{"formula": "a free-standing (101) film of 8 cation layers cut from polar orthorhombic (Pca21) Hf0.5Zr0.5O2", "case": "polar axis c, Hf and Zr in alternate planes, at +1.5% biaxial strain, with 1 × (OH⁻ added on the positive face and H⁺ added on the negative face) per 38 Å² cell", "xc": "one-shot HSE06 on r²SCAN+rVV10 orbitals and geometries", "remark": "this method missed its lab check; sensitive to the arrangement of H; the k-mesh can miss a band edge", "bulk-based ionization potential (IP) of the positive polar face [eV]": 8.18, "ionisation energy from the bulk band edge (polarisation's negative face) [eV]": 6.65}
{"formula": "Pca2_1 ZrO2 (011) slab in vacuum (8 cation layers)", "case": "polar direction c, strained -3% along both in-plane directions, no surface passivation", "xc": "HSE06 on r²SCAN+rVV10 geometries", "remark": "not checked against measurements; it may have no barrier to the lower form; only metastable; the k-mesh can miss a band edge", "ionization potential E_vac − E_VBM at the positively polarized surface [eV]": 5.55, "ionization energy (IE) at the face with negative polarization charge [eV]": 7.05, "depth of the conduction band minimum below the vacuum level of the positive polar face [eV]": 2.83, "P− surface electron affinity [eV]": 4.33, "calculated Eg (counting any surface states) [eV]": 2.72}
{"formula": "free-standing (-111) slab of monoclinic (P21/c) HfO2 with 5 cation layers", "case": "1 HF adsorbed on each surface per 44 Å² cell", "xc": "r²SCAN+rVV10", "remark": "the same calculation in HSE06 missed its lab check; sensitive to the arrangement of H; the k-mesh can miss a band edge", "ionization energy from the bulk VBM averaged over both surfaces [eV]": 6.88}